First-principles data

[r²SCAN] alpha-V3S: shear modulus G = 103 GPa, tensile modulus = 267 GPa, Poisson coefficient = 0.29, mass density = 6.15 g/cc, incompressibility K = 212 GPa, elastic anisotropy (universal index) = 0.12
[r²SCAN+U+rVV10] vanadyl molybdate in Cm: shear modulus G = 45.6 GPa, tensile modulus = 119 GPa, Poisson coefficient = 0.30, mass density = 4.18 g/cc, incompressibility K = 80.6 GPa, elastic anisotropy (universal index) = 1.7
[r²SCAN] V2CoAl in I4/mmm: shear modulus G = 102 GPa, tensile modulus = 258 GPa, Poisson coefficient = 0.26, mass density = 6.18 g/cc, incompressibility K = 181 GPa, elastic anisotropy (universal index) = 0.40
[r²SCAN] BaYIn in P4/nmm: shear modulus G = 15.5 GPa, tensile modulus = 39.6 GPa, Poisson coefficient = 0.28, mass density = 4.86 g/cc, incompressibility K = 29.3 GPa, elastic anisotropy (universal index) = 0.74
[r²SCAN] Ti4C2PSe in P-6m2: shear modulus G = 134 GPa, tensile modulus = 324 GPa, Poisson coefficient = 0.21, mass density = 5.20 g/cc, incompressibility K = 183 GPa, elastic anisotropy (universal index) = 0.12
[r²SCAN+rVV10] SrMn2Sb2 in P-3m1: shear modulus G = 27.4 GPa, tensile modulus = 68.7 GPa, Poisson coefficient = 0.25, mass density = 5.27 g/cc, incompressibility K = 46.3 GPa, elastic anisotropy (universal index) = 0.52
[r²SCAN] Mn3Ru3ZnP4 in P-6m2: shear modulus G = 65.0 GPa, tensile modulus = 173 GPa, Poisson coefficient = 0.33, mass density = 7.45 g/cc, incompressibility K = 165 GPa, elastic anisotropy (universal index) = 0.25
[r²SCAN+rVV10] LaGeSb in Cmcm: shear modulus G = 44.1 GPa, tensile modulus = 109 GPa, Poisson coefficient = 0.24, mass density = 6.83 g/cc, incompressibility K = 68.4 GPa, elastic anisotropy (universal index) = 0.24
[r²SCAN] Dy2OsB6 in Pbam: shear modulus G = 201 GPa, tensile modulus = 463 GPa, Poisson coefficient = 0.15, mass density = 10 g/cc, incompressibility K = 220 GPa, elastic anisotropy (universal index) = 0.04
[r²SCAN] Ca6Sn2O in Fm-3m: shear modulus G = 39.2 GPa, tensile modulus = 90.6 GPa, Poisson coefficient = 0.16, mass density = 3.45 g/cc, incompressibility K = 43.8 GPa, elastic anisotropy (universal index) = 0.09
[r²SCAN] Ti6BAs2 in P-62m: shear modulus G = 105 GPa, tensile modulus = 257 GPa, Poisson coefficient = 0.23, mass density = 5.59 g/cc, incompressibility K = 155 GPa, elastic anisotropy (universal index) = 0.09
[r²SCAN+rVV10] monoclinic niobium ditelluride in C2/m: shear modulus G = 26.1 GPa, tensile modulus = 64.6 GPa, Poisson coefficient = 0.24, mass density = 7.23 g/cc, incompressibility K = 37.5 GPa, elastic anisotropy (universal index) = 1.9 [measured: density = 7.62 g/cm³]
[r²SCAN] YIrH6 in R-3m: shear modulus G = 48.7 GPa, tensile modulus = 123 GPa, Poisson coefficient = 0.26, mass density = 7.13 g/cc, incompressibility K = 85.3 GPa, elastic anisotropy (universal index) = 0.39
[r²SCAN] FeSn2 in I4/mcm: shear modulus G = 61.2 GPa, tensile modulus = 147 GPa, Poisson coefficient = 0.20, mass density = 8.45 g/cc, incompressibility K = 81.3 GPa, elastic anisotropy (universal index) = 0.22
[r²SCAN] NbNi6Al in P-6m2: shear modulus G = 89.5 GPa, tensile modulus = 236 GPa, Poisson coefficient = 0.32, mass density = 8.52 g/cc, incompressibility K = 218 GPa, elastic anisotropy (universal index) = 0.43
[r²SCAN] D019 Ni3In: shear modulus G = 64.6 GPa, tensile modulus = 172 GPa, Poisson coefficient = 0.33, mass density = 9.52 g/cc, incompressibility K = 167 GPa, elastic anisotropy (universal index) = 0.20